{"compound": "InNb5Ru6", "space_group": "P2/m, #10", "method": "DFT (r2SCAN)", "interband ε2 (3 eV)": 30, "interband ε2 (5 eV)": 15}